Compound, Case, Functional, Remark, Ground-state partial charge on O from Bader analysis [e], "Bader charge on O in the core-hole state, including the charge of the hole [e]", "ΔN_Bader of the adsorbate (core-hole state minus ground state, overestimates charge transfer)"
α-cristobalite SiO2(101) with 4.9 single silanols per nm², "O atom (in C2H8GaHfO3; bonded to H and Hf; accepting an H bond from O) of the adsorbed product of the step Hf-O-H* + GaMe3 → Hf-O-GaMe2* + CH4 (earlier: HfCl4 binds at O-H and loses Cl as HCl, then H2O replaces the grafted group's Cl with OH, releasing HCl (three times)), coverage 0.61 per nm²", r2SCAN on r2SCAN+rVV10 geometries, the product may have lower forms, -1.31, -0.77, 0.16